[HSE] Ba3Be3As2PH3 in R3 (remark: doubtful: it includes the strain energy of another functional's geometry): enthalpy of mixing ΔH_mix from the P3m1 end members BaBePH and BaBeAsH = -0.126 meV atom⁻¹